compound, space group, case, method, remark, result
YHf2B6 (yttrium hafnium boride), P6/mmm, -, r2SCAN meta-GGA, -, basal-plane ρ_e-ph at room temperature 7.074 uOhm cm; phonon resistivity ρ_ph parallel to c at room temperature 8.409 uOhm cm; e-ph coupling constant 0.227; mean free path l_e of conduction electrons at room temperature 21.06 nm
intermetallic Pd2Au, I4/mmm, -, r2SCAN meta-GGA, -, basal-plane ρ_e-ph at room temperature 7.842 uOhm cm; phonon resistivity ρ_ph parallel to c at room temperature 8.468 uOhm cm; e-ph coupling constant 0.248; mean free path l_e of conduction electrons at room temperature 15.07 nm
intermetallic Au5Ag, P4/mmm, -, r2SCAN meta-GGA, -, basal-plane ρ_e-ph at room temperature 2.977 uOhm cm; phonon resistivity ρ_ph parallel to c at room temperature 3.881 uOhm cm; e-ph coupling constant 0.214; mean free path l_e of conduction electrons at room temperature 28.89 nm
ZnLaSn, P4/nmm, -, r2SCAN meta-GGA, -, basal-plane ρ_e-ph at room temperature 42.35 uOhm cm; phonon resistivity ρ_ph parallel to c at room temperature 70.54 uOhm cm; e-ph coupling constant 0.529; mean free path l_e of conduction electrons at room temperature 4.182 nm
intermetallic LaCuAl3, I4mm, with the lattice vectors of LaAuAl3, DFT (PBEsol), -, basal-plane ρ_e-ph at room temperature 14.04 uOhm cm; phonon resistivity ρ_ph parallel to c at room temperature 21.51 uOhm cm; e-ph coupling constant 0.234; mean free path l_e of conduction electrons at room temperature 14.28 nm
intermetallic CuAl5, P-3m1, -, DFT (PBEsol), -, basal-plane ρ_e-ph at room temperature 5.725 uOhm cm; phonon resistivity ρ_ph parallel to c at room temperature 8.783 uOhm cm; e-ph coupling constant 0.553; mean free path l_e of conduction electrons at room temperature 11.31 nm
ZrTi5C6 (zirconium titanium carbide), P-3m1, -, DFT (PBEsol), -, basal-plane ρ_e-ph at room temperature 14.62 uOhm cm; phonon resistivity ρ_ph parallel to c at room temperature 15.28 uOhm cm; e-ph coupling constant 0.196; mean free path l_e of conduction electrons at room temperature 19.30 nm
Ir2Au, I4/mmm, on the lattice of Ir2Pt, r2SCAN meta-GGA, -, basal-plane ρ_e-ph at room temperature 12.32 uOhm cm; phonon resistivity ρ_ph parallel to c at room temperature 11.26 uOhm cm; e-ph coupling constant 0.451; mean free path l_e of conduction electrons at room temperature 6.990 nm
Si4C3Ge, P-43m, +3% biaxial strain in the (001) plane, DFT (PBEsol), doubtful, basal-plane ρ_e-ph at room temperature 44.64 uOhm cm; phonon resistivity ρ_ph parallel to c at room temperature 50.87 uOhm cm; e-ph coupling constant 0.209; mean free path l_e of conduction electrons at room temperature 14.16 nm
CaZrB4 (calcium zirconium boride), P6/mmm, -, r2SCAN meta-GGA, -, basal-plane ρ_e-ph at room temperature 14.87 uOhm cm; e-ph coupling constant 0.364; mean free path l_e of conduction electrons at room temperature 10.90 nm
PdAgN2 (palladium silver nitride), P63/mmc, -, DFT (PBEsol), doubtful, basal-plane ρ_e-ph at room temperature 129.8 uOhm cm; phonon resistivity ρ_ph parallel to c at room temperature 119.8 uOhm cm; e-ph coupling constant 1.250; mean free path l_e of conduction electrons at room temperature 0.951 nm
BHfSTi, R3m, -, r2SCAN meta-GGA, -, basal-plane ρ_e-ph at room temperature 25.79 uOhm cm; phonon resistivity ρ_ph parallel to c at room temperature 116.8 uOhm cm; e-ph coupling constant 0.411; mean free path l_e of conduction electrons at room temperature 4.542 nm